Fm-3m DyH2(111)/P-3m1 MgO2H2(0001) was studied in r2SCAN+rVV10 (remark: this method failed a lab check: work of separation), where its work of separation equals 0.385 J/m².
R-3m PtCoO2(0001)/P63/mmc Tb(10-10), lattice match 4 was studied in r2SCAN+rVV10, where its work of separation equals 6.42 J/m², its shortest distance across equals 2.69 Å and its contact potential equals 1.88 eV.
Pnma Ru2Si(001)/Fm-3m Al(100) was studied in r2SCAN+rVV10, where its work of separation equals 3.57 J/m², its shortest distance across equals 2.35 Å and its contact potential equals 0.421 eV.
Fm-3m SrS(100)/I-42d ZnSnAs2(100) was studied in r2SCAN+rVV10, where its work of separation equals 0.618 J/m², its shortest distance across equals 2.50 Å and its interface dipole equals -1.21 eV.
Within r2SCAN+rVV10, Fm-3m NaBr(100)/P63/mmc LiO(10-12) is found to have a work of separation of 0.532 J/m², a shortest distance across of 2.23 Å and an interface dipole of -0.339 eV.
P63/mcm Hf5Ge3(0001)/P63/m Si3N4(0001) was studied in r2SCAN+rVV10 (remark: this method failed a lab check: work of separation), where its work of separation equals 4.01 J/m².
Im-3m W(110)/P63mc BeO(11-20) was studied in r2SCAN+rVV10 (remark: this method failed a lab check: work of separation), where its work of separation equals 1.27 J/m².
Within r2SCAN+rVV10, the MoN(0001)–W(110) interface is found to have a work of separation of 5.39 J/m², a work of adhesion (at most twice the metal's surface energy) of 5.39 J/m², a contact angle of 67.9 degrees and a spacing of 1.22 Å.
Within r2SCAN+rVV10, P3121 AlPO4(10-10) on P21 HfZrO4(10-2) [ferroelectric hafnia (210)] is found to have a work of separation of 1.34 J/m², a shortest distance across of 1.70 Å and an interface dipole of 1.19 eV.
Within r2SCAN+rVV10, I4/mmm Ca4P2O(110)/R-3m KLaO2(0001) is found to have a work of separation of 0.977 J/m², a shortest distance across of 2.30 Å and an interface dipole of 2.61 eV.
Pm-3m ScF3(110)/F-43m InP(110) was studied in r2SCAN+rVV10, where its work of separation equals 0.858 J/m², its shortest distance across equals 2.23 Å and its interface dipole equals 1.83 eV.
Within r2SCAN+rVV10, Fm-3m CaS(100)/Pm-3m PbTiO3(100), lattice match 2 is found to have a work of separation of 0.662 J/m², a shortest distance across of 2.43 Å and an interface dipole of -0.110 eV.
Fm-3m NaBr(100)/P4/nmm BaHfN2(001) was studied in r2SCAN+rVV10, where its work of separation equals 0.627 J/m², its shortest distance across equals 2.83 Å and its interface dipole equals 1.97 eV.
Pnma GeS(100)/R-3m Sb2Te3(0001) was studied in r2SCAN+rVV10, where its work of separation equals 0.332 J/m², its shortest distance across equals 3.58 Å and its interface dipole equals 0.00449 eV.
Within r2SCAN+rVV10, 6H SiC(0001)B on Pna21 ZnGeN2(100) is found to have a work of separation of 2.94 J/m², a shortest distance across of 1.67 Å and an interface dipole of 0.0294 eV.
Within r2SCAN+rVV10, Pm-3m Sc3InN(100) on Fm-3m KCl(100), fit 2 (remark: this method failed a lab check: work of separation) is found to have a work of separation of 0.299 J/m².
Within r2SCAN+rVV10, P42/n Nb3Si(100)/I4/mmm Ba4Sb2O(001) (remark: this method failed a lab check: work of separation) is found to have a work of separation of 1.49 J/m².
Within r2SCAN+rVV10, P-3m1 MgCl2(0001)/P-3m1 HfS2(0001) is found to have a work of separation of 0.239 J/m², a shortest distance across of 3.69 Å and an interface dipole of -0.0186 eV.
Within r2SCAN+rVV10, P6/mmm BaAg5(0001)/Fm-3m MgO(100), lattice match 2 (remark: this method failed a lab check: work of separation) is found to have a work of separation of 0.683 J/m².
Within r2SCAN+rVV10, Pnma Pt2Ge3(100)/P42/nmc HfO2(101) (remark: this method failed a lab check: work of separation) is found to have a work of separation of 1.00 J/m².
F-43m ScNiSb(110) on Pm-3m BaSnO3(110), fit 4 was studied in r2SCAN+rVV10, where its work of separation equals 2.67 J/m², its shortest distance across equals 1.95 Å and its interface dipole equals 0.0621 eV.
P-3m1 MgI2(0001)/Pnma ThS2(001) was studied in r2SCAN+rVV10, where its work of separation equals 0.336 J/m², its shortest distance across equals 3.56 Å and its interface dipole equals -0.652 eV.
Within r2SCAN+rVV10, P63/mmc Os(0001)/Cmcm ZrSi2(021) is found to have a work of separation of 4.66 J/m², a shortest distance across of 2.28 Å and a contact potential of 0.477 eV.
Within r2SCAN+rVV10, Pnma CaSnO3(100)/P-4m2 Ga2AsP(112) [zincblende (110)] is found to have a work of separation of 1.44 J/m², a shortest distance across of 1.95 Å and an interface dipole of -0.990 eV.